crystal & system & functional & remark & result \\
\hline
bare Co(0001) & surface Co atom (bonded to 9 Co, and to C of the adsorbate; 0.1 Å above the adsorbate-free surface's top heavy atom; one of 3 alike) beside intact adsorbed benzene, coverage 1.19 per nm² & r2SCAN on r2SCAN+rVV10 geometries & - & Bader atomic charge q(Co) in the electronic ground state 0.13 e; final-state Bader charge of Co, including the core-hole charge 0.01 e; ground-state μ$_{spin}$(Co) 1.63 Bohr magnetons; spin moment on the cobalt atom in the core-hole final state 0.34 Bohr magnetons \\
pristine CoSi$_{2}$(111) terminated by a complete Si–Co–Si triple layer & surface Co atom (bonded to 7 Si, and to Ta of the adsorbate; 0.3 Å below the adsorbate-free surface's top heavy atom) beside intact adsorbed TaCl5, 0.91 nm⁻² coverage & r2SCAN on r2SCAN+rVV10 geometries & at best metastable, as a reacted form is lower & Bader atomic charge q(Co) in the electronic ground state -1.17 e; final-state Bader charge of Co, including the core-hole charge -0.89 e \\